Computed values

a free-standing (111) film of 5 cation layers cut from polar orthorhombic (Pca21) Hf0.5Zr0.5O2 (polar axis c, Hf and Zr in alternate planes, at -3% biaxial strain, bare, faces named by its polarization as cut) was studied in one-shot HSE06 on r2SCAN+rVV10 orbitals and geometries (remark: not checked against measurements), where its bulk energy difference ΔE (equally strained parent crystal minus unstrained monoclinic P21/c) equals 147.9 meV per cation.

the gas-phase electron-impact dissociative ionization CH3CF3 + e⁻ → F⁺ + CH3CF2 + 2e⁻ (parent molecule: 1,1,1-trifluoroethane) was studied in B2GP-PLYP-D3(BJ)//ωB97X-D3(BJ) (remark: this method's mean absolute error is over its lab check's limit), where its Eth (thermochemical, 0 K) equals 22.69 eV.